Computed values

## MnZn5Te6 [P3m1, trigonal]
DFT (PBE) results
lattice constant a: 4.381 Å
lattice constant c: 21.64 Å
density: 5.298 g/cm³
mean distance to the nearest neighbour: 2.687 Å

## NbMoCo6 [P-6m2, hexagonal]
DFT (PBE) results
lattice constant a: 5.132 Å
lattice constant c: 4.116 Å
density: 9.593 g/cm³
mean distance to the nearest neighbour: 2.491 Å
shortest distance from Co to its first shell of neighbours: 2.437 Å
longest distance from Co to its first shell of neighbours: 2.695 Å

## Sn8C7Ge [P3m1], -0.8% biaxial strain in the (0001) plane
rev-vdW-DF2 results
lattice constant a: 3.604 Å
lattice constant c: 24.74 Å
density: 6.601 g/cm³
mean distance to the nearest neighbour: 2.226 Å
shortest distance from C to its first shell of neighbours: 2.196 Å
longest distance from C to its first shell of neighbours: 2.218 Å

## Zr6NiZn [Pm-3], +1.6% uniaxial strain along [111]
DFT (PBEsol) results
lattice constant a: 5.378 Å
density: 7.171 g/cm³
mean distance to the nearest neighbour: 2.732 Å
shortest distance from Zn to its first shell of neighbours: 2.994 Å
longest distance from Zn to its first shell of neighbours: 3.036 Å
mean transverse strain: -0.683 %

## PbZnTe2 [P3m1, trigonal]
rev-vdW-DF2 results
lattice constant a: 4.363 Å
lattice constant c: 8.798 Å
density: 6.043 g/cm³
mean distance to the nearest neighbour: 2.767 Å

## TaVO5 [P21/m]
PBE+D3(BJ) results
lattice constant a: 6.476 Å
lattice constant b: 3.754 Å
lattice constant c: 6.998 Å
density: 6.089 g/cm³
β of the conventional cell: 90.45 °
shortest distance from O to its first shell of neighbours: 1.583 Å

## Mo4S5Se3 [Cm], -1.2% biaxial strain in the (100) plane
PBE+D3(BJ) results
lattice constant a: 25.34 Å
lattice constant b: 3.157 Å
lattice constant c: 5.466 Å
density: 6.073 g/cm³
mean distance to the nearest neighbour: 2.423 Å
shortest distance from S to its first shell of neighbours: 2.389 Å

## TaVN2 [P-6, hexagonal]
DFT (PBE) results
lattice constant a: 5.090 Å
lattice constant c: 5.685 Å
density: 10.15 g/cm³
mean distance to the nearest neighbour: 1.993 Å
shortest distance from V to its first shell of neighbours: 1.920 Å
longest distance from V to its first shell of neighbours: 2.114 Å